First-principles data

With HSE06, we obtain for a-InGaZnO (In:Ga:Zn = 2:1:2) with one O atom replaced by Cl (remark: a learned potential made the glass; not checked against measurements; a lower hop is often missed; one hop doesn't show how mobile it is; the sites that gave a value needn't be typical) a spread (standard deviation) across sites of the lowest one-hop diffusion barrier of Cl, charge +1 of 0.53 eV.

With r2SCAN, we obtain for interstitial O in amorphous Ga-Zn oxide (Ga:Zn = 2:1) (remark: a learned potential made the glass; not checked against measurements; a lower hop is often missed) a standard deviation over sites of the lowest single-hop barrier (charge -2, the spare oxide ion moves on) of 0.37 eV.

With DD-PBE0, we obtain for a-InGaZnO (In:Ga:Zn = 4:1:1) with one O atom replaced by Cl (remark: a learned potential made the glass; not checked against measurements; a lower hop is often missed; one hop doesn't show how mobile it is; the sites that gave a value needn't be typical) a spread (standard deviation) across sites of the lowest one-hop diffusion barrier of Cl, charge +1 of 0.84 eV.

With HSE06 (relaxed in HSE06), we obtain for H_O in a-InAlO (In:Al = 2:1) (remark: a learned potential made the glass; not checked against measurements; in r2SCAN it would probably ionise first at some sites) a spread (1σ) over sites in the smallest single-hop diffusion barrier of H among the cations, charge state +1 of 0.38 eV.

Calculations on interstitial O in amorphous In-Zn oxide (In:Zn = 1:3) with r2SCAN (remark: a learned potential made the glass; not checked against measurements; it may sooner change its charge at most sites; a lower hop is often missed) yield a standard deviation over sites of the lowest single-hop barrier (charge 0, the O-O bond passes to another pair of O) of 0.26 eV.

With HSE06 (relaxed in HSE06), we obtain for an O vacancy holding one H in amorphous In-Ga-Sn oxide (In:Ga:Sn = 1:1:1) (remark: a learned potential made the glass; not checked against measurements; in r2SCAN it would probably ionise first at some sites) a site-to-site spread (SD) of the lowest single-jump barrier, metal-site H to OH, q = +1 of 0.51 eV.